DFT results

We ran r²SCAN on Rh<sub>3</sub>GaBi<sub>2</sub> (P-62m) and found that its net spin moment is 0.00 μB per atom.